Calculated properties

| Compound | Space group | Case | Functional | Remark | Result |
|---|---|---|---|---|---|
| interstitial Si atom in the vicinity of the SiO2/Si3N4 interface | - | 6.6 Å into the amorphous Si3N4 from interface 2, bonded to 4 N at charge +4, bonded to 1 H + 2 N + 1 Si at charge -2, Fermi level at the VBM of amorphous Si3N4, against Si | r²SCAN | one site in one model; its rebonding leaves an atom further out short of a bond; the defect moves or rebonds away from this site; not converged with the cell's size; not checked against measurements | formation energy, charge state +2 -2.45 eV; formation energy, charge state +1 -1.02 eV |
| gaseous MgCpCl | - | name: chloro(cyclopentadienyl)magnesium | ωB97M-V//ωB97X-D3(BJ) | - | contribution of magnesium 3s atomic orbitals to the molecular orbital holding the excess electron in the relaxed anion 66 %; contribution of chlorine 3p atomic orbitals to the molecular orbital holding the excess electron in the relaxed anion 6 %; weight of the relaxed anion's excess-electron orbital outside the span of the occupied free-atom shells 22 %; r_rms of the extra electron's orbital in the relaxed anion 2.5 Å |
| thermal ALD of Ni2Si on Ni-terminated δ-Ni2Si(100) (axes b < a < c) from Ni(Me-amd)2, then SiCl4, then H2 | - | doses: 10 Pa for 2 s then 100 Pa for 10 s then 100 Pa for 10 s, with 5 s purges, Me-amd: N,N'-dimethylacetamidinate | a mean-field microkinetic model on rev-vdW-DF2 (worse than guessing on published processes) | this model missed its lab check; growth from the precursor alone may be false; the precursor already loosens a ligand as it lands; the model has no sink for the precursor's carbon, so any that stays limits growth; by-products leave only because the model's crowding weakens their binding; unlimited, CVD-like growth from an endless supply of gas, off the film's composition, with solid Si3N4 favoured | net Ni GPC at 100 °C 1300 atoms/nm²; net Si GPC at 100 °C 0.030 atoms/nm² |
| alpha-Al2O3 | R-3c | Hf on Al's site next to interstitial O, in its lowest form at each charge | HSE | not checked against measurements | (+2/+1) level relative to the valence band maximum 0.55 eV; d(ET − EV)/dp, +2/+1 level -5 meV/GPa; pressure derivative of the (+2/+1) level depth below the conduction-band minimum 56 meV/GPa |
| gaseous GaH2F | - | - | ωB97X-D3(BJ) | - | electric dipole magnitude 2.26 D |
| amorphous In-Ga-Zn oxide (In:Ga:Zn = 1:1:2) | - | O atom (bonded to 1 Ga and 2 Zn; to 2 Ga and 1 Zn without the defect; 3.38 Å from the defect) at interstitial H (charge -1; as H on metal; nearest metals Ga at 1.6 Å, In at 2.2 Å, Zn at 2.6 Å, Zn at 2.7 Å and Ga at 3.6 Å) | HSE06 on r²SCAN geometries | such values missed their lab check; a learned potential made the glass; usually not the lowest form at this charge; includes a lasting rearrangement of the glass | ¹⁷O C_Q 5.18 MHz |
| gas-phase ion-pair formation e⁻ + Bi(NMe2)2 → Bi(NMe2)⁻ + NMe2⁺ (rearranged) + e⁻ | - | - | ωB97M-V//ωB97X-D3(BJ) | not checked against measurements | thermodynamic threshold energy at 0 K 6.07 eV |
| cubic O3Sc2 | - | interstitial La diffusion, path: the lowest for long-range travel, charge +3 | r²SCAN | a rival form or path lies close; not checked against measurements | lowest principal component of the activation elastic dipole tensor, transition state minus the orientation average of the ground state (positive if the crystal expands) 2.4 eV; middle eigenvalue of ΔP = P_saddle − ⟨P_ground state⟩, with ⟨ ⟩ the average over orientations (positive for lattice expansion) 8.7 eV; largest principal value of the saddle-point elastic dipole tensor relative to the orientationally averaged ground-state dipole tensor (positive for lattice expansion) 12.6 eV |